Computed values

* amorphous InGaZnO4 of low density (4.75 g/cm³), In atom (neighbours O at 2.10, 2.11, 2.14, 2.21 and 2.38 Å; nearest metal Zn at 2.75 Å; 5.88 Å from the defect) at an O vacancy holding one H (charge 0; as H on metal; the missing O was bonded to 2 In and 1 Ga; nearest metals Ga at 1.6 Å, In at 2.3 Å, In at 3.2 Å, Ga at 3.3 Å and In at 3.6 Å): HSE06 on r2SCAN geometries (remark: not checked against measurements; a learned potential made the glass; this method's Ga and In couplings were 30 to 70% too small in two measured radicals; the isotropic part lacks core polarization; this form is never the stable one in HSE06) isotropic hyperfine parameter a for In-115 105 MHz, principal hyperfine parameter Aii of ¹¹⁵In (smallest in magnitude) 101 MHz, ¹¹⁵In hyperfine coupling tensor principal component (intermediate in magnitude) 101 MHz, principal ¹¹⁵In hyperfine coupling constant of greatest magnitude 112 MHz